First-principles data

Bi2Ti4N (#139); r2SCAN; mean atomic volume 18 Å³ per atom
Zr2Al3Si2 (C2/m); r2SCAN; average interband dielectric loss factor ε″ over the 800–2500 nm band 36
FeAs2O (#26); r²SCAN+rVV10; energy above the ground-state hull 327 meV/atom; cohesive energy of the solid 3.91 eV/atom; ρ 4.83 g/cc
Ag2EuBaS2F2 (#99); r2SCAN; ε2^inter(0.5 eV) 1.3; ε2^inter(0.75 eV) 0.91; ε2^inter(1 eV) 1.1; ε2^inter(1.25 eV) 1.1; ε2^inter(1.5 eV) 0.67; ε2^inter(2 eV) 0.34
CdMnPa2O8 (C2); r2SCAN; n(Cd 4d) per atom summed over filled states 9.9; cadmium 4d band centre (filled states only, valence band top at zero) -6.49 eV; n(Mn 3d) per atom summed over filled states 4.8; manganese 3d band centre (filled states only, valence band top at zero) -3.01 eV; n(Pa 6d) per atom summed over filled states 1.5; protactinium 6d band centre (filled states only, valence band top at zero) -3.65 eV
URb2Cl6 (#12); r²SCAN+U; chlorine 3p band centre (filled states only, valence band top at zero) -2.55 eV
Th2MnSe5 (#15); r²SCAN+rVV10; energy above the ground-state hull 0.0 meV/atom; cohesive energy of the solid 5.48 eV/atom; ρ 7.64 g/cc; SOC-corrected formation energy -1.763 eV/atom
OsHfGe (#189); r2SCAN; ratio of absorption cross-section to particle volume for a small sphere suspended in water at wavelengths of 400 to 700 nm 9.8 μm²/μm³; ratio of absorption cross-section to particle volume for a small sphere suspended in water at wavelengths of 700 to 1350 nm 6.0 μm²/μm³